DFT results

We ran DFT (r2SCAN) on RbTe (Pbam, No. 55) (remark: doubtful) and found that its static dielectric constant is 8.9.

We ran MACE-MPA-0 (machine-learned potential) on Ti4CdAg (P4/mmm) and found that its elastic constant C44 is 62.69 GPa, its Poisson's ratio (Hill average) is 0.339, its longitudinal speed of sound in a polycrystal is 4.979 km/s, its transverse speed of sound in a polycrystal is 2.459 km/s and its elastic Debye temperature is 314.9 K.

We ran r2SCAN+rVV10 on HfVS$_2$Te$_2$ (P-6m2, No. 187) (on the lattice of HfMoS2Te2) and found that its density of states within about 0.2 eV of the Fermi level is 0.334 states/eV per atom, its spin polarisation near the Fermi level is -9.60 % and its largest spin moment on one atom is 1.291 μB.

When Zr$_2$CB (P4mm, No. 99) is calculated with SCAN, the density of states within about 0.4 eV of the Fermi level is 0.361 states/eV per atom.